First-principles data

We ran G0W0 from HSE06 on O3-CrNaO2 (start: HSE06) and found that its QP energy gap Eg from HSE06-based G0W0 is 5.68 eV, its smallest same-spin direct gap from G0W0 on top of HSE06 is 5.69 eV, its splitting between majority- and minority-spin conduction band edges in HSE06-based G0W0 is 0.00 eV and its VBM spin splitting (G0W0, HSE06 starting point) is 0.00 eV.
When F2Fe (#61) (start: HSE06) is calculated with G0W0 from HSE06, the QP energy gap Eg from HSE06-based G0W0 is 5.59 eV, the smallest same-spin direct gap from G0W0 on top of HSE06 is 5.59 eV, the splitting between majority- and minority-spin conduction band edges in HSE06-based G0W0 is 0.00 eV and the VBM spin splitting (G0W0, HSE06 starting point) is 0.00 eV.
We ran G0W0 from HSE06 on MnO3Ti (#161) (start: HSE06) and found that its QP energy gap Eg from HSE06-based G0W0 is 3.98 eV, its smallest same-spin direct gap from G0W0 on top of HSE06 is 3.99 eV, its splitting between majority- and minority-spin conduction band edges in HSE06-based G0W0 is 0.00 eV and its VBM spin splitting (G0W0, HSE06 starting point) is 0.00 eV.
When Cr2CuO4 (#141) (start: HSE06) is calculated with G0W0 from HSE06, the QP energy gap Eg from HSE06-based G0W0 is 2.70 eV, the smallest same-spin direct gap from G0W0 on top of HSE06 is 2.78 eV, the splitting between majority- and minority-spin conduction band edges in HSE06-based G0W0 is 1.40 eV and the VBM spin splitting (G0W0, HSE06 starting point) is 1.13 eV.